Simulation summary

Crystal & Case & Functional & Remark & Result \\
\hline
pristine InP (110) facet & Cl atom (in Cl3Si; bonded to Si; Cl-Si 2.03 Å; one of 4 alike) of the adsorbed product of the step Si2Cl6 → SiCl3* + SiCl3* (SiCl3 = trichlorosilyl), areal coverage of 0.68 per square nanometer & r2SCAN ΔSCF on r2SCAN+rVV10 geometries & not checked against measurements; the product may have lower forms & chemical shift ΔE$_b$ of the chlorine 2p3/2 binding energy relative to chlorine bonded to silicon in Si$_2$Cl$_6$ vapour -1.35 eV; initial-state contribution to the chlorine 2p3/2 chemical shift from chlorine bonded to silicon in Si$_2$Cl$_6$ vapour 0.07 eV; final-state contribution to the Cl 2p3/2 core-level shift relative to Cl bonded to Si in gas-phase Si$_2$Cl$_6$ -1.42 eV \\
non-crystalline In-Ga oxide of metal composition In:Ga = 1:2 & O atom (bonded to 1 In and 2 Ga; 3.78 Å from the defect) at an O vacancy (charge 0; the missing O was bonded to 1 In and 2 Ga; nearest metals Ga at 1.7 Å, In at 1.8 Å, Ga at 2.4 Å, Ga at 3.4 Å and Ga at 3.4 Å) & DFT-r2SCAN & not checked against measurements; a learned potential made the glass; it may ionize in a larger cell; with the core hole its sign may differ & initial-state ΔBE(O 1s) vs. the O mean in the defect-free film -0.34 eV; defect-induced initial-state shift in the O 1s binding energy of the same atom -0.21 eV \\
oxidative addition reaction Rh(Me-amd)(CO)$_2$(g) + HI(g) → RhH(Me-amd)I(CO)$_2$(g) & Me-amd: N,N'-dimethylacetamidinate & ωB97M-V//ωB97X-D3(BJ) & this method missed its lab check on transition metals' reaction enthalpies; the path may end in a higher isomer of the product & Δ$_r$H(298 K) -61.9 kJ mol⁻¹; Gibbs free energy change for the reaction at 100 °C and 1 bar -1.2 kJ mol⁻¹; Gibbs free energy change for the reaction at 200 °C and 1 bar 15.3 kJ mol⁻¹; Gibbs free energy change for the reaction at 300 °C and 1 bar 31.7 kJ mol⁻¹; Gibbs free energy change for the reaction at 400 °C and 1 bar 48.0 kJ mol⁻¹ \\
Cl on O's site in amorphous In-Zn oxide (In:Zn = 1:2) & at an O site originally bonded to Zn at 1.96 Å, Zn at 2.03 Å, In at 2.06 Å, In at 2.46 Å & DFT-r2SCAN & a learned potential made the glass; not checked against measurements; one site in one model; includes a lasting rearrangement of the glass & O vacancy filling energy relative to ½Cl$_2$ (q = 0 empty, q = +1 filled, E$_F$ at the CBM, negative if exothermic) -2.01 eV \\
aqueous cleavage of the Si-N bond of Si(OSi(OH)3)(OH)2-NHSiH3 (a cluster model of nitride with silica on it) by two HF & associative reaction path, 1 M etchant as a preformed complex, 3 added explicit waters & ωB97M-V/C-PCM//B3LYP-D4 & this method missed its lab check; ωB97M-V's Si-N barriers are far below those from measured etch rates & Gibbs free energy barrier at 25 °C (largest rise from the reactants or any preceding minimum) 29.2 kJ mol⁻¹; log10(k$_{Eyring}$/s⁻¹) per bond at 25 °C with 1 mol/L pre-associated etchant 7.7 \\
Ge–O bond cleavage in Ge(OH)$_3$-OGe(OH)$_3$ (a cluster model of GeO$_2$) by HF in aqueous solution & no further explicit waters, etchant at 1 mol/L, associative path & ωB97M-V/C-PCM//B3LYP-D4 & this method missed its lab check; the change with temperature is unreliable & decadic logarithm of the Eyring–Polanyi rate per bond in s⁻¹ at 80 °C with etchant at 1 mol dm⁻³ 1.9 \\
gas-phase dissociation SeH(OSiMe3) → Se(OSiMe3) + H & - & PBE0-D3(BJ)//ωB97X-D3(BJ) & not checked against measurements & dissociation energy at 0 K 2.88 eV \\
single Mo atom adsorbed on the Ir(111) surface at 1/4 ML C coverage & - & RPBE & not checked against measurements; the search for paths was incomplete; a lower route may have been missed; the added element's arrangement is assumed & E$_a$ for hopping along the fast-diffusion direction 1.738 eV \\
adsorbed Mn monomer on compressively strained Ta(110) (3%, biaxial) & - & RPBE & the same calculation in r2SCAN+rVV10 missed its lab check on metal adatoms & E$_{ads}$ (vs. isolated atom, negative = bound) -3.042 eV \\
In-Ga-Zn oxide (amorphous, 5:1:6 metal atomic ratio) & O atom (bonded to 4 Zn at 1.89 to 2.04 Å), quenched, defect-free, sample ID 7 & DFT-r2SCAN & such values missed their lab check; a learned potential made the glass & ¹⁷O QCC (C_Q) 1.70 MHz; electric-field-gradient (EFG) asymmetry η 0.10 \\
tetragonal (P42/nmc) phase of HfO$_2$ doped with Tm on 6.25% of cation sites, with 1.56% of the O sites vacant for charge compensation & stress-free, Hf$_{30}$Tm$_2$O$_{63}$ SQS supercell, one configuration & r2SCAN+rVV10 & this method missed its lab check; linear only in small fields; functionals disagree widely & mean static k value at fixed strain 57.1; smallest principal component of the clamped static dielectric tensor 19.6; intermediate principal low-frequency dielectric constant at constant strain, ionic plus electronic 73.3; maximum principal value of the clamped static dielectric tensor (constant strain) 78.3 \\
(2×1)-reconstructed silicon (100) surface with one chlorine atom bonded to each dimer atom & one impact of a neutral 5 eV Cl atom, incident along the surface normal, on a trajectory passing 1.91 Å from the Si atom 1.2 Å below the top and 0.14 Å from the Si atom 2.5 Å below the top, substrate at 0 K, depth measured down from the topmost host atom, negative above it & r2SCAN molecular dynamics & one trajectory, not a mean & projectile kinetic energy E$_k$ at time 299.7 fs 0.68 eV \\